First-principles data

(2×2)-O/Ru(0001) (0.25 ML, hcp hollow), Cl atom (bonded to W; one of 2 alike) of intact adsorbed WOCl4, adsorption density 0.99 nm⁻² by RPBE ΔSCF on r2SCAN+rVV10 geometries (remark: not checked against measurements; at best metastable, as a reacted form is lower) → Cl 2p3/2 binding energy shift relative to Cl bonded to W in gas-phase WOCl4 (work function of the adsorbate-free surface added) -2.83 eV
cubic ordered Mg0.25Zn0.75Se (#215), Mo in an interstitial position (Mo_i), chemically ordered alloy by r2SCAN with HSE06 band edges (remark: a lower state may be missing; such peaks were too low in GaN) → Eem (radiative h⁺ capture, initial charge +1) 1.14 eV
pristine Si(100) in the p(2×2) buckled-dimer reconstruction after an uptake of 6.8 HCl nm⁻², recoil ejection of Si2HCl3 from the surface, surface-normal impulse toward the vacuum on all of Si2HCl3, linked to the slab by 2 Si–Si bonds, its Si located 3.16 Å below the uppermost atom, 1.18 nm² cell at 0 K by r2SCAN+rVV10 on r2SCAN geometries (remark: the same calculation in r2SCAN missed its lab check on differences between elements' cohesive energies) → unrelaxed removal energy of neutral Si2HCl3 (all atoms fixed) 5.49 eV
amorphous oxide of In and Zn in the atomic ratio 2:1, O atom (bonded to 4 In; 3.52 Å from the defect) at an O vacancy holding two H (charge +2; as one H on metal and a hydroxyl; the missing O was bonded to 2 In and 2 Zn; nearest metals Zn at 2.2 Å, In at 2.2 Å, Zn at 2.3 Å, In at 2.6 Å and In at 2.9 Å) by HSE06 on r2SCAN geometries (remark: such values missed their lab check; a learned potential made the glass; includes a lasting rearrangement of the glass) → nuclear quadrupole coupling constant C_Q of ¹⁷O 1.81 MHz
La2Si2O7 in the amorphous state, reaction La-O + HBr → La-Br + H-O of one molecule with one La-O bond, in the reaction product, at one La–O bond (2.4 Å) selected for a low-lying transition state, attacked La with 9 O neighbours, leaving O with 1 Si and 2 La neighbours at 103° and 134° to the bond by r2SCAN+rVV10 (remark: a learned potential made the glass; other bonds change too; the molecule falls apart with no barrier; the attacked bond doesn't fully break) → Bader effective charge of the La being attacked 2.23 e, partial charge (Bader) on the leaving O -1.47 e, AIM charge on the bromine atom from the reactant molecule -0.69 e, Bader charge q(H) of the transferred atom 0.61 e
one Sn adatom at the A step of Pt(111), the step with a square microfacet by transition-state theory on RPBE with PBEsol's prefactor (remark: the same calculation in r2SCAN+rVV10 missed its lab check on barriers; only a scale, as the barrier is under 3 kT) → terrace hopping rate per path at 400 °C 9e+10 s⁻¹
regular Si atom (as a self-trapping site) near the interface of amorphous HfO2 on amorphous SiO2, distance to interface 1 = 2.9 Å, in a-SiO2, O coordination number 4 by HSE06 (remark: one site in one model; one charge is only metastable; a nearby site is lower; not converged with the cell's size; this method missed its lab check) → Fermi level above the amorphous HfO2 VBM at which charge states 0 and -2 have equal formation energy 5.99 eV, separation between the amorphous HfO2 conduction-band edge and the 0/-2 trap level, EC − Et -0.43 eV, Fermi level above the amorphous SiO2 VBM at which charge states 0 and -2 have equal formation energy 6.78 eV, separation between the amorphous SiO2 conduction-band edge and the 0/-2 trap level, EC − Et 0.69 eV, Fermi level above the amorphous HfO2 VBM at which charge states -1 and -2 have equal formation energy 5.69 eV, separation between the amorphous HfO2 conduction-band edge and the -1/-2 trap level, EC − Et -0.13 eV
m-hafnium(IV) oxide, Sn–O complex (Sn_Hf–O_i), charge -1, spin 1/2, about C1 symmetry, nucleus: O with 3 Hf at 2.04 to 2.14 Å, 2.5 Å from the atom with the most spin by HSE06 (remark: this charge is never the stable one) → ¹⁷O A-tensor eigenvalue of smallest magnitude -2.52 MHz, intermediate-magnitude principal value of the ¹⁷O hyperfine tensor -2.60 MHz, ¹⁷O HFC principal value Aii (greatest in magnitude) -21.3 MHz, core contribution to the ¹⁷O Fermi contact term 4.97 MHz
amorphous oxide of Ga and Zn in the atomic ratio 1:1, O atom (of a hydroxyl; neighbours Ga at 1.86 Å (which has 4 O), Zn at 2.16 Å (4 O), Zn at 2.20 Å (4 O); H at 1.046 Å; 1.05 Å from the defect) at interstitial H (charge -1; as a hydroxyl; nearest metals Ga at 2.3 Å, Zn at 2.4 Å, Zn at 2.6 Å, Zn at 2.7 Å and Zn at 2.9 Å) by r2SCAN (remark: not checked against measurements; a learned potential made the glass; metals trap two of the electrons; without the cell's charged background, about 0.2 eV higher per unit of positive charge; with the core hole its sign may differ) → O 1s binding energy shift in the initial-state approximation, relative to the O mean in the pristine film 0.73 eV, initial-state ΔBE(O 1s) vs. the same atom without the defect 0.72 eV
beta-gallium sesquioxide, Ir substitutional on Ga (Ir_Ga), charge +2, spin 1, on the Ga site with 6 O at a mean 2.00 Å, about Cs symmetry, nucleus: Ga with 4 O at 1.82 to 1.90 Å, 3.41 Å from the atom with the most spin, mean of 2 alike by PBEsol on HSE06 geometries → CQ(⁶⁹Ga) 23.7 MHz, ∫(ρ↑ − ρ↓) dV over the atom's Voronoi cell 0.002 electrons
alpha-Al2O3 (R-3c), Ge on Al's site next to N on O's site, charge +1, spin 1/2, about C1 symmetry, nucleus: Al with 5 O at 1.86 to 1.98 Å and 1 N at 1.92 Å, 1.92 Å from the atom with the most spin by DD-PBE0 on HSE06 geometries → e²qQ/h of ²⁷Al -3.92 MHz, ∫(ρ↑ − ρ↓) dV over the atom's Voronoi cell -0.001 electrons
amorphous In-Ga-Zn oxide (In:Ga:Zn = 2:1:2), O atom (bonded to 3 In and 1 Zn; 3.79 Å from the defect) at an O vacancy holding one H (charge +1; as H on metal; the missing O was bonded to 2 Ga and 1 Zn; nearest metals Ga at 1.7 Å, Zn at 2.1 Å, Ga at 2.8 Å, Zn at 2.9 Å and In at 3.4 Å) by r2SCAN (remark: such values missed their lab check; a learned potential made the glass; includes a lasting rearrangement of the glass) → nuclear quadrupole coupling constant C_Q of ¹⁷O -2.27 MHz, asymmetry parameter of the nuclear quadrupole interaction 0.73
amorphous oxide of Ga and Zn in the atomic ratio 1:2, O atom (bonded to 1 Ga and 2 Zn; 2.79 Å from the defect) at an O vacancy holding one H (charge +1; as H on metal; the missing O was bonded to 1 Ga and 2 Zn; nearest metals Ga at 1.8 Å, Zn at 1.9 Å, Zn at 2.6 Å, Zn at 3.4 Å and Ga at 3.4 Å) by LAK on r2SCAN geometries (remark: such values missed their lab check; a learned potential made the glass; the sign means little, as η is near 1) → nuclear quadrupole coupling constant C_Q of ¹⁷O -2.44 MHz
low-density amorphous structure of InGaZnO4 at 5.53 grams per cubic centimetre, O atom (neighbours Ga at 1.84 Å (which has 5 O), Zn at 1.95 Å (4 O), Zn at 1.98 Å (4 O), Zn at 2.28 Å (4 O)), quench 5, defect-free, rearranged to lower energy, 1 eV broadening, energies calibrated to expt. ZnO peak by LAK with a full core hole on r2SCAN geometries (remark: not checked against measurements; a learned potential made the glass) → O K-edge XAS peak cross-section (1st of 2 peaks) 1.21 Mb, σ_peak (O K-edge, 2nd of 2 peaks) 0.98 Mb
pristine Co(0001), C atom (in C5H16NSi2; bonded to 3 H and Si; one of 5 alike) of reacted SiMe3(NHSiMe3) (split into C5H16NSi2 (on Co) and CH3 (on Co)), adsorption density 0.68 nm⁻² by PBEsol ΔSCF on r2SCAN+rVV10 geometries (remark: its lab check passed, but had no case like this; other products may be lower) → binding energy of the C 1s photoemission line (zero at the Fermi level, calibrated using one measured line) 283.72 eV
ordinary C-O bond near the interface of SiO2 with 4H-SiC(1-100), 0.4 Å into the amorphous SiO2 from interface 1, total charge 0, reaction: C-O + HF → C-F + H-O by r2SCAN+rVV10 + transition-state theory with a kT/h prefactor (remark: one path at one site in one model; may include a change elsewhere in the stack; not checked against measurements) → decadic logarithm of the forward rate constant in 1/s, corrected for zero-point energy, at 125 °C -10.6, decadic logarithm of the forward rate constant in 1/s, corrected for zero-point energy, at 400 °C -0.8, log10(k_rev/s⁻¹) with zero-point energy correction at 125 °C 3.8, log10(k_rev/s⁻¹) with zero-point energy correction at 400 °C 7.7
Pca2₁ Hf0.5Zr0.5O2 with Y on 12.5% and Mo on 6.25% of the cation sites, stress-free, one Hf13Zr13Y4Mo2O64 SQS, homogeneous ferroelectric reversal, oxygen shifting across the cation planes via the Pbcm phase by r2SCAN (remark: the same calculation in r2SCAN+rVV10 missed its lab check; real films switch at far lower fields) → forward intrinsic coercive field (maximum-slope estimate from the switching path) 18.0 MV/cm, backward-switching intrinsic Ec, from the steepest gradient of the energy–polarization path 18.0 MV/cm
Si2CN4 (Aea2), Sc on Si's site by DD-RSH-CAM (remark: less sure for a partly filled d or f shell; the carriers may be the host's own; a charge may not be stable; this method missed its lab check) → transition level ε(+/0) measured from the VBM 0.94 eV, transition level ε(+/0) measured down from the CBM 6.52 eV
HI adsorbed on Al/Sc-terminated Al3Sc(111) precovered with 6.0 I per nm², 1.16 nm² cell by rev-vdW-DF2 → Bader charge on the adsorbate (net) -0.05 e, adsorption-induced work function change 0.22 eV, largest harmonic frequency of the adsorbed species 1962 cm^-1
formation of HCO* and OH* from HCOOH* on molybdenum (110) precovered with (CH3)3CN at an areal density of 2.9 × 10¹⁴ cm⁻², 1.75 nm² surface supercell by harmonic transition-state theory on RPBE//rev-vdW-DF2 → log10 kb (s⁻¹ per site, unit coverages) at 300 °C -3.0
4H-carborundum, B–Mg complex (B_Si–Mg_Si), 4H polytype, charge 0, spin 3/2, on the quasi-cubic site of Si and the quasi-cubic site of Si, about C1 symmetry, nucleus: C with 1 B at 1.77 Å and 3 Si at 1.89 to 1.90 Å, 2.62 Å from the atom with the most spin by r2SCAN on HSE06 geometries (remark: the ground state is unsure) → ∫(ρ↑ − ρ↓) dV over the atom's Voronoi cell 0.116 electrons
CoSi2 (Fm-3m), Os on Si's site by PBEsol on r2SCAN geometries (remark: not checked against measurements) → solution energy of Os relative to bulk Os and bulk Si 1.24 eV
zinc-blende gallium monophosphide, Si–Si complex (Si_Ga–Si_Ga), charge +1, C2v symmetry, local vibrational mode: the 4th highest of 6, shared by the defect's Si and Si by r2SCAN → 3rd largest fractional contribution to the mode kinetic energy among the 4 P neighbors 2.28 Å away from the Si of the defect 0.06, fraction of the mode's kinetic energy on a P atom 2.28 Å from the defect's Si atom (4th largest fraction among 4 such atoms) 0.05, vibration angle from a ⟨111⟩ direction for the other defect Si atom 20 degrees
cubic cadmium monosulfide (#216), under [111] uniaxial tensile stress by RPBE → true tensile stress at 1% strain 0.64 GPa, true tensile stress at 2.5% strain 1.62 GPa, true tensile stress at 5% strain 3.23 GPa, true tensile stress at 7.5% strain 4.74 GPa, true tensile stress at 10% strain 6.00 GPa, true tensile stress at 12.5% strain 6.66 GPa
the reaction CH2C(O)CHCC* → CHC(O)CHCC* + H* on Rh(100) by harmonic transition-state theory on optB88-vdW//rev-vdW-DF2 (remark: the same calculation in rev-vdW-DF2 missed its lab check on barriers) → log10 of the forward rate constant in s⁻¹ at 200 °C 4.4, log10 of the forward rate constant in s⁻¹ at 300 °C 6.0, log10 of the forward rate constant in s⁻¹ at 400 °C 7.2, log10 kb (s⁻¹ per site, unit coverages) at 300 °C 8.6
amorphous indium gallium zinc oxide with an atomic ratio of In:Ga:Zn = 3:2:1, O atom (bonded to 2 In and 1 Ga; 2.89 Å from the defect) at an O vacancy holding one H (charge -1; as H on metal; the missing O was bonded to 2 In and 1 Ga; nearest metals Ga at 1.9 Å, In at 2.3 Å, In at 2.3 Å, In at 3.3 Å and In at 3.5 Å) by LAK on r2SCAN geometries (remark: such values missed their lab check; a learned potential made the glass; it may ionize in a larger cell; metals trap two of the electrons, and in HSE06 such forms are almost never as stable as charge +1) → nuclear quadrupole coupling constant C_Q of ¹⁷O 4.51 MHz
cubic diamond (carbon), substitutional Co (Co_C), charge -1, spin 1, about C3v symmetry, nucleus: C with 4 C at 1.52 to 1.55 Å, 3.91 Å from the atom with the most spin, mean of 6 alike by r2SCAN on HSE06 geometries (remark: in a test radical the isotropic part was over 25% off the all-electron value) → isotropic HFCC for ¹³C 14.3 MHz, axial component b of the carbon-13 hyperfine tensor (A∥ = a + 2b) 1.39 MHz
the aqueous cleavage of the Ga-O bond of GaF2(H2O)-OGa(OH)2(H2O) (a cluster model of Ga2O3) by acid hydrolysis with H3O⁺, 3 further explicit waters, etchant at 1 mol/L, hydrolysis by LC-ωPBE-D3(BJ)/SMD//B3LYP-D4 (remark: this method missed its lab check; the metal has fewer neighbors than in many solids, so may react far more easily than its film; the metal may hold too few waters; ωB97M-V's barriers on metals are below measured ones; forms with a further bridge, which can be much lower, were left out) → ΔG‡ at 25 °C (maximum rise in G from the reactants or any prior minimum) 46.6 kJ mol⁻¹, log10 of the pseudo-first-order Eyring rate constant per bond in s⁻¹ at 25 °C and 1 mol/L etchant 4.6
Si3H8* → SiH3SiHSiH3* + H* on the Mo/Si-terminated (110) surface of tetragonal MoSi2 by optB88-vdW//rev-vdW-DF2 (remark: not checked against measurements; an adsorbate has partly split) → energy of reaction with all species adsorbed separately -0.14 eV
rhombohedral barium metatitanate, Cd substitutional on Ba (Cd_Ba) by HSE06 (remark: the carriers may be the host's own; a charge may not be stable; the host's gap is unsure) → transition level ε(4+/2+) measured from the VBM 0.72 eV, transition level ε(4+/2+) measured down from the CBM 3.44 eV, transition level ε(2+/0) measured from the VBM 0.97 eV, transition level ε(2+/0) measured down from the CBM 3.19 eV
adsorbed RuCl4 on the aluminum-terminated (100) surface of RuAl already bearing 4.7 C2H5 per square nanometer, 1.07 nm² surface supercell by rev-vdW-DF2 (remark: the layer rearranges into a higher form than its reference, and a lower one may exist) → nearest surface Al distance from adsorbate Ru 2.74 Å, nearest surface Al distance from adsorbate Cl 2.24 Å, largest Ru-Cl bond length inside the adsorbate 2.38 Å
monoclinic zirconium(IV) oxide, Pt substitutional on Zr (Pt_Zr), charge +1, spin 1/2, about C1 symmetry, nucleus: Zr with 7 O at 2.03 to 2.38 Å, 2.38 Å from the atom with the most spin by DD-PBE0 on HSE06 geometries (remark: hardly checked against measurements for such a metal; the isotropic part is numerically unsure by about 3 MHz; the isotropic part lacks core polarization) → isotropic component of the ⁹¹Zr hyperfine tensor 5.14 MHz